Simulation summary

r2SCAN gives Zn4Ti3Ge3O16 (P-1) a bulk elastic modulus of 155 GPa.